1. rhombohedral W4Mo3 (space group No. 160): PET-OMat-S (machine-learned potential) elastic stiffness coefficient c44 140.5 GPa, Poisson's ratio from the Hill-averaged bulk and shear moduli 0.293, polycrystalline longitudinal elastic wave velocity v_l 5.453 km/s, transverse sound velocity v_t of the polycrystalline aggregate 2.952 km/s, elastic Debye temperature θ_D 389.1 K